formula; symmetry; system; method; remark; result
Al7GaN8; Cm, no. 8; Re at the Ga position (Re_Ga), ordered structure, atoms exchanged with the bulk elements; DFT-HSE06; "a hybrid suits this metal reservoir poorly; not checked against measurements"; "formation energy (charge 0, Fermi level at VBM) 5.12 eV; formation energy (charge -1, Fermi level at VBM) 9.34 eV; formation energy (charge -2, Fermi level at VBM) 14.28 eV"
Y2O3 (bixbyite), (111) surface, no adsorbates; -; ligand transfer O* + BBr3 → O-BBr2* + Br*, which hands Br to a top Y atom (originally bonded to 5 O), surface area of 1.94 nm² per cell; rev-vdW-DF2//r2SCAN+rVV10; "not checked against measurements; the ligand ends on another atom"; product energy relative to the isolated reactants, at the most favourable site found -4.02 eV
TiSi2; Cmcm, no. 63; free-standing 2.93 nm thick (010) film, 21 atomic planes, both surfaces ending in Si 1.99 Å above the adjacent Ti plane as cut; RPBE on rescaled r2SCAN geometries; -; electronic density of states at the Fermi energy, N(EF) 0.371 states/(eV atom)
Hf(HF)NF3(a) → HfNF3(a) + HF(a), HfN(100), Hf/N termination; -; -; rev-vdW-DF2; "freeing the products takes more than this barrier; a reactant or product has no intact minimum"; "length of the breaking Hf-F bond in the transition state 3.72 Å; abs(ν_imag) at the TS, rigid slab 43 cm⁻¹; net atomic Bader charges summed over the adsorbate in the transition state -1.51 e; zero-point energy correction to the forward activation energy 0.00 eV"